DFT results

| Formula | Space group | System | Functional | Volume [Å³ per atom] |
|---|---|---|---|---|
| In2Al3N5 | R3m, no. 160 | (0001) plane strained biaxially by -1% | r2SCAN | 12 |
| Ba2SrPbSe4 | P2/m, no. 10 | (001) plane strained biaxially by +0.75% | PBEsol | 32 |
| Ti8Mg3Cd | C2/m, no. 12 | - | PBEsol | 18 |
| Hf2Nb2CN2 | Imm2, no. 44 | - | SG4 | 13 |